Computed values

Ti3Fe2Ga(101) surface (space group P4/mmm), 8.3 Å slab; r²SCAN; E_vac − EF 3.8 eV
alpha″-Fe8N(101) surface, 8.3 Å slab; HISS (remark: doubtful: this k-mesh is coarse for a metal); E_vac − EF 4.5 eV
UCu2As2(11-20) surface (space group P-3m1), 6.0 Å slab; GGA-PBEsol; E_vac − EF 3.8 eV
Zr3Ir2AuAl3(10-10) surface (space group P-62m), 6.3 Å slab; r²SCAN; E_vac − EF 4.0 eV